Task: estimate the r2SCAN+rVV10 on rescaled r2SCAN geometries result for the bound Ar–vacancy pair, with the vacancy on the Zr site, in ZrSi$_2$ in Cmcm (Ar next to 10 Si, including the vacancy's formation, Ar taken from Ar gas, removed Zr referred to the pure element) (remark: not checked against measurements).
Answer: solution energy (without zero-point energy) 8.37 eV and solution energy (with zero-point energy from r2SCAN) 8.41 eV

Task: estimate the RPBE on r2SCAN geometries result for a Cr$_{\mathrm{Mo}}$ center in MoN in Pnma (remark: not checked against measurements; the perfect host can distort, which makes this less sure).
Answer: solution energy (against bulk Cr and bulk Mo) 0.08 eV